Calculated properties

r²SCAN gives iridium diffusing by the vacancy mechanism in PtAl2 (Fm-3m) (on the Al sublattice, in a pair with one Al vacancy) a Q_B(Ir, TS) from Bader charge analysis of -2.17 e, a local magnetic moment on Ir in the transition state of 0 μB, a defect relaxation volume in the saddle-point configuration of -12.6 Å³, a nearest iridium-aluminum distance at the transition state of 2.41 Å and a nearest iridium-platinum distance at the transition state of 2.87 Å.
r²SCAN predicts that Ir interstitial in a-Y2Si2O7 (q = +1 e, averaged over the simulation cells) (remark: a learned potential made the glass) has a Q_Bader(Ir) at the saddle point of the migration path of 0.45 e, a total magnetization at the diffusion saddle point of 0.0 μB, a NN distance of Ir (migration transition state, TS) of 2.01 Å and a strain energy of the amorphous host at the migration saddle point of 3.05 eV.